With r2SCAN, we obtain for Fe<sub>3</sub>Co<sub>4</sub>Ge (P4/mmm) a magnetization M of 2.0 μB per atom. Calculations on BaLa2Te4 (Pnma) with r2SCAN yield a magnetization M of 0.0 μB per atom. With PBEsol, we obtain for the (116) Ti<sub>4</sub>AlGe<sub>7</sub> surface (I-4m2) a work function of 4.4 eV. Calculations on BaBiBS<sub>4</sub> (C2/m) with the study of doping limits (r²SCAN+rVV10, against HSE06's band edges) yield an n-type pinning energy below the CBM of 0.47 eV. Calculations on Sc<sub>3</sub>ZrO (P6<sub>3</sub>/mmc) with r2SCAN yield a maximum local moment m<sub>max</sub> of 0.64 μB, a magnetization of 0.00 T, an absolute spin polarisation at the Fermi level of 0.00 % and a FM stabilisation energy against the most favourable competing order of -41.2 meV per magnetic atom. Calculations on Na3Ag3W2O6F6 (R-3) with r²SCAN+rVV10 yield a calculated density of 6.11 g/cc, an E<sub>compound</sub> − E<sub>competing</sub> phases of -21 meV atom⁻¹ and a cohesive energy of 4.83 eV per atom. Calculations on V<sub>3</sub>CrIr<sub>4</sub> (P4/mmm) with r2SCAN yield an elastic shear modulus of 137 GPa and a Young modulus of 353 GPa. With HSE06, we obtain for Ho4Te3S4 (C2/m) (remark: 4f levels left out) a calculated energy band gap of 2.0 eV.